Simulation summary

Calculations on one Cl2 molecule on free-standing monolayer h-BN with a ten-atom hole (two fused rings) whose 8 rim atoms each carry one H (the relaxed defect's two sides differ, and one is called the upper) with rev-vdW-DF2 on r²SCAN+rVV10 geometries (remark: r2SCAN+rVV10 missed its lab check on the few such cases measured; the molecule can also react with the sheet; partly strain, at r2SCAN+rVV10's lattice constant) yield a permeation TS energy (gas-phase reference) of 0.069 eV, a barrier to pass through the sheet from its physisorption well on the upper side of 0.37 eV and a ΔE‡ (in-pore well → highest point of the path through) of 0.111 eV.
With r²SCAN+rVV10, we obtain for one Cl2 molecule on free-standing graphene with a ten-atom hole (two fused rings) whose 8 rim atoms each carry one H (remark: r2SCAN+rVV10 missed its lab check on the few such cases measured; Cl comes free of the sheet; one such state, which may not be the lowest) an energy relative to the free gas (dissociated) of -1.12 eV.